A Rh_{Hf} center in m-HfO₂ (charge 0, spin 1/2, about C1 symmetry, nucleus: O with 3 Hf at 2.15 to 2.30 Å and 1 Rh at 2.17 Å, 2.17 Å from the atom with the most spin) was studied in r2SCAN on HSE06 geometries, where its ¹⁷O quadrupole coupling constant equals -3.63 MHz and its spin density integrated over the atom's Voronoi cell equals 0.011 electrons.

A Mn_{Al} center in α-Al₂O₃ (charge 0, spin 2, about C1 symmetry, nucleus: O with 3 Al at 1.87 to 2.00 Å and 1 Mn at 1.88 Å, 1.88 Å from the atom with the most spin) was studied in hybrid DFT (HSE06) (remark: the sign means little, as η is near 1), where its ¹⁷O quadrupole coupling constant equals 2.89 MHz and its asymmetry of the EFG tensor equals 0.99.

Within r2SCAN on HSE06 geometries, the Zr_{Si}–F_{O} center in alpha-quartz SiO₂ (space group P3₂21) (charge 0, spin 1/2, about C1 symmetry, nucleus: O with 2 Si at 1.62 Å, 3.32 Å from the atom with the most spin) (remark: this charge is never the stable one) is found to have a ¹⁷O quadrupole coupling constant of -5.07 MHz and a spin density integrated over the atom's Voronoi cell of 0.025 electrons.

Rh on Hf's site in HfZrO4 (space group Pc) (polar orthorhombic phase, Hf and Zr in alternate (001) planes, charge +1, spin 1, about C1 symmetry, nucleus: O with 1 Rh at 1.80 Å, 1 Hf at 2.48 Å and 1 Zr at 2.51 Å, 1.8 Å from the atom with the most spin) was studied in r2SCAN on HSE06 geometries, where its ¹⁷O quadrupole coupling constant equals 2.14 MHz and its spin density integrated over the atom's Voronoi cell equals 0.569 electrons.